Computed values

crystal & functional & d$_{TS}$(C-H), breaking bond [Å] & hydrogen-oxygen distance in the activated complex (bond being formed) [Å] & magnitude of the TS imaginary frequency with the slab atoms held fixed [cm^-1] & net Bader charge of the adsorbate at the transition state [e] & ZPVE correction to the forward barrier height [eV] \\
\hline
elementary step CH$_2$C(C)C(CH)CH$_2$* + O* → CH$_2$C(C)C(C)CH$_2$* + OH* on Ru(10$\bar{1}$5) & rev-vdW-DF2 & 1.45 & 1.31 & 1670 & -1.88 & -0.14 \\